gaseous Zn(acac)2(NH3), acac: acetylacetonato | PBE0-D3(BJ) | closest Zn-O separation between the central atom and its ligands 1.973 angstrom | upper end of the range of central Zn to ligand O distances 2.062 angstrom | Zn-L bond length (L bound through N) 2.112 angstrom | partial charge on the central Zn from IAO population analysis 1.52 e | atoms-in-molecules (AIM) charge of the central Zn atom 1.39 e
hexagonal zinc oxide ZnO in P6₃mc, no. 186, wurtzite, (11-22)[11-2-3] shear, all other stress components relaxed | r2SCAN meta-GGA | shortest Zn–O bond length at peak stress among bonds present in the unstrained crystal 1.98 angstrom | d_max(Zn–O) at peak stress over pairs that are neighbors at zero strain 2.00 angstrom